Calculated properties

| Formula | Space group | Functional | Remark | Relative energy vs. the I4/mcm polymorph [meV atom⁻¹] |
|---|---|---|---|---|
| lanthanum aluminate | No. 194 | WC | doubtful: it includes the strain energy of another functional's geometry | 273.6 |
| rock-salt indium monoselenide | No. 225 | DFT-LDA | doubtful: it includes the strain energy of another functional's geometry | -42.70 |